Computed values

Task: estimate the PET-OMAD-S (machine-learned potential) result for KAlS<sub>2</sub> [C2/c].
Answer: bulk elastic modulus 17 GPa

Task: estimate the PET-MAD-S 1.6 (machine-learned potential) result for Pb2SiGe3 [Cm].
Answer: bulk elastic modulus 51 GPa

Q: What does MACE-MPA-0 (machine-learned potential) give for Ca<sub>2</sub>CuSnN [P4/mmm]?
A: The bulk elastic modulus is 50 GPa.

Task: estimate the Stillinger-Weber (force field) result for CdHg<sub>5</sub>Se<sub>2</sub>Te<sub>4</sub> [Cm].
Answer: bulk elastic modulus 45 GPa

Task: estimate the PET-OMAD-S (machine-learned potential) result for Ba<sub>2</sub>ZrSnO<sub>6</sub> [I4/m].
Answer: bulk elastic modulus 152 GPa

Task: estimate the PET-OMAD-S (machine-learned potential) result for ordered HgS<sub>0.6</sub>Te<sub>0.4</sub> [R3m].
Answer: bulk elastic modulus 47 GPa

Task: estimate the PBEsol result for TlSnGaF6 [P3].
Answer: bulk elastic modulus 17 GPa

Task: estimate the PET-OMAD-S (machine-learned potential) result for TiAuIn [F-43m].
Answer: bulk elastic modulus 121 GPa

Q: What does Stillinger-Weber (force field) give for Zn4SSeTe2 [I-42m]?
A: The bulk elastic modulus is 82 GPa.

Q: What does PET-OMat-S (machine-learned potential) give for AgPdSn [Imm2]?
A: The bulk elastic modulus is 92 GPa.

Task: estimate the PBEsol result for Mg<sub>2</sub>PbSeS<sub>2</sub> [C2/m].
Answer: bulk elastic modulus 66 GPa

Task: estimate the PBEsol result for ordered Mg<sub>0.5</sub>Cd<sub>0.5</sub>As<sub>2</sub> [F222] (1 + 1 superlattice).
Answer: bulk elastic modulus 43 GPa

Q: What does Stillinger-Weber (force field) give for ordered CdS<sub>0.8</sub>Se<sub>0.2</sub> [I-4]?
A: The bulk elastic modulus is 59 GPa.

Q: What does PBEsol give for RbSnH [Ama2]?
A: The bulk elastic modulus is 14 GPa.

Task: estimate the PBEsol result for CsKCd<sub>2</sub>As<sub>2</sub> [P4mm].
Answer: bulk elastic modulus 22 GPa

Task: estimate the HSE06 result for SrAuP [P-6m2].
Answer: bulk elastic modulus 69 GPa

Q: What does PET-OMat-S (machine-learned potential) give for Ta<sub>4</sub>CuAu<sub>2</sub> [Cmmm]?
A: The bulk elastic modulus is 192 GPa.

Q: What does PBEsol give for Sr<sub>2</sub>TlInBr<sub>5</sub>Cl [P1]?
A: The bulk elastic modulus is 19 GPa.

Q: What does PBEsol give for LaNiCuZn [R3m]?
A: The bulk elastic modulus is 85 GPa.

Q: What does PBEsol give for Cs<sub>2</sub>Li<sub>4</sub>BiSb [Pmm2]?
A: The bulk elastic modulus is 16 GPa.

Task: estimate the PET-OMat-S (machine-learned potential) result for Sc2TiSnN [P4/mmm].
Answer: bulk elastic modulus 111 GPa

Measurements on TiC (Fm-3m) find a bulk modulus of 242 GPa (NaCl structure, from elastic constants).
Q: What does r²SCAN give for rock-salt TiC [Fm-3m]?
A: The bulk elastic modulus is 262 GPa.

Task: estimate the SevenNet-l3i5+D3(BJ) (machine-learned potential) result for Rb<sub>4</sub>AuI<sub>2</sub>Cl [P2/m].
Answer: bulk elastic modulus 13 GPa

Experiment gives BeSe (zincblende, F-43m) a bulk modulus of 92 GPa.
Task: estimate the PET-OMAD-S (machine-learned potential) result for beryllium selenide (BeSe) [P4<sub>2</sub>/mnm].
Answer: bulk elastic modulus 74 GPa